{"formula": "strontium iridium nitride (Sr3IrN3)", "sg": "P63/m", "case": "v_Sr[0] center, supercell of 28 atoms", "xc": "DFT (r2SCAN)", "mean outward relaxation of the nearest neighbours around the defect [Å]": 0.172, "maximum host-atom displacement [Å]": 0.389}
{"formula": "intermetallic CoPd3", "sg": "R-3m", "case": "(11-20) surface, 5.4 Å thick layer", "xc": "GAM", "work function φ [eV]": 4.59}